1. BaAuSb in P6₃/mmc: r2SCAN+rVV10, harmonic 1D u_rms(Sb) at 298 K (r2SCAN+rVV10) 0.100 Å